4H-SiC, Mn substituting for Si (MnSi), 4H structure, k site of the Si sublattice, defect charge +1, 2 unpaired spins by r2SCAN -> on-site force constant of Mn (softest direction) 20.8 eV/Å², on-site force constant of Mn (intermediate direction) 23.0 eV/Å², on-site force constant of Mn (stiffest direction) 23.0 eV/Å²